crystal  case  method  remark  result
Si-terminated CoSi2(111)/Ru(0001) coincidence interface containing interstitial F  one solute atom per 0.86 nm², matched at 7:13 surface cells, rotated by 5.2°, Ru strained by 2% and 2%  DFT-r2SCAN  not checked against measurements; an idealized interface, with no sites tried inside the Ru; the conductor would break within itself first  free-surface segregation energy from its most stable form, which pushes one Co off its site into an interstice, in bulk CoSi2 (negative if bound) (solute on the CoSi2 fracture surface) -3.15 eV
interstitial C at the coincidence interface of Si-terminated CoSi2(111) with two sheets of graphene  one solute atom per 1.10 nm², matched at 3:7 surface cells, rotated by 10.9°, graphene strained by 0.1% and 0.1%  r²SCAN+rVV10  not checked against measurements; an idealized interface, with no sites tried inside the graphene; it's nearly two separate defects in one place; on the faces it's nearly two separate defects  free-surface segregation energy from its most stable form, which pushes one Co off its site into an interstice, in bulk CoSi2 (negative if bound) (solute on the graphene fracture surface) 4.32 eV